Simulation summary

crystal; symmetry; functional; lowest optical phonon at the zone centre (negative if imaginary) [cm⁻¹]
ordered In0.5Ga0.5Sb0.25As0.75; R3m; PET-OMat-S (machine-learned potential); 32.59